A Ga atom (bonded to 5 O; 3.38 Å from the defect) at interstitial H (charge -1; as H on metal; nearest metals Ga at 1.6 Å, Ga at 2.1 Å, In at 2.9 Å, Ga at 3.0 Å and Ga at 3.0 Å) in amorphous InGaO_x (In/Ga = 1/5) was studied in r²SCAN (remark: not checked against measurements; a learned potential made the glass; usually not the lowest form at this charge; without the cell's charged background, about 0.2 eV higher per unit of positive charge; with the core hole its sign may differ), where its initial-state Ga 1s binding-energy shift (relative to its element's mean in the defect-free film) equals 0.03 eV and its initial-state Ga 1s binding-energy shift (relative to the same atom without the defect) equals 0.09 eV.